First-principles data

Crystal, System, Theory, Remark, Result
F-terminated Si(100)-(2×1) (one F per dimer atom), "one impact of a neutral 15 eV Ar atom, incident along the normal, aimed at a point 0.1 Å from the highest Si atom, on a line that passes 0.59 Å from F 1.5 Å above the top and 0.10 Å from Si at the top, slab at 0 K, depths below the host's highest atom, negative above it", r²SCAN molecular dynamics, "one trajectory, not a mean", depth of the projectile (at 1.3 fs) -4.71 Å; depth of the projectile (at 8.9 fs) -4.06 Å; depth of the projectile (at 16.7 fs) -3.41 Å; depth of the projectile (at 23.7 fs) -2.91 Å; depth of the projectile (at 25.8 fs) -2.79 Å; depth of the projectile (at 40.1 fs) -2.25 Å
bare W(100), "one impact of a neutral 25 eV He atom, incident along the normal, on a line that passes 1.08 Å from W at the top and 1.44 Å from W 1.5 Å below the top, slab at 0 K, depths below the host's highest atom, negative above it", r²SCAN molecular dynamics, "one trajectory, not a mean", depth of the projectile (at 0.4 fs) -3.32 Å; depth of the projectile (at 2.2 fs) -2.67 Å; depth of the projectile (at 4.1 fs) -2.02 Å; depth of the projectile (at 6 fs) -1.37 Å; depth of the projectile (at 8 fs) -0.73 Å; depth of the projectile (at 10.2 fs) -0.13 Å
clean (111) surface of platinum, "one impact of a neutral 6.8 eV Xe atom, incident at 45° from the normal, on a line that passes 1.63 Å from Pt at the top and 1.95 Å from Pt at the top, slab at 0 K, depths below the host's highest atom, negative above it", r²SCAN molecular dynamics, "one trajectory, not a mean", depth of the projectile (at 132.3 fs) -1.78 Å; depth of the projectile (at 189.7 fs) -2.07 Å; depth of the projectile (at 244.4 fs) -2.84 Å; depth of the projectile (at 298.7 fs) -3.64 Å; depth of the projectile (at 353.4 fs) -4.44 Å